Calculated properties

With r2SCAN, we obtain for Hf1 N4 Nb1 Zr2 (P2/m, #10) an imaginary part of the interband dielectric function at 0.5 eV of 75, an imaginary part of the interband dielectric function at 0.75 eV of 59, an imaginary part of the interband dielectric function at 1 eV of 42, an imaginary part of the interband dielectric function at 1.25 eV of 19, an imaginary part of the interband dielectric function at 1.5 eV of 11 and an imaginary part of the interband dielectric function at 2 eV of 4.8.
With r2SCAN, we obtain for Mg12 Rh1 Zn6 (R-3, #148) an imaginary part of the interband dielectric function at 3 eV of 8.2 and an imaginary part of the interband dielectric function at 5 eV of 2.0.